Computed values

Hf6ZnBi2 in P-62m by r²SCAN => nearest neighbours (Hf–Zn) 2.65 Å, nearest neighbours (Hf–Bi) 2.99 Å
orthorhombic CuSbSe<sub>3</sub> in Cmc2<sub>1</sub> by r²SCAN+rVV10 => nearest neighbours (Cu–Se) 2.33 Å, nearest neighbours (Sb–Se) 2.62 Å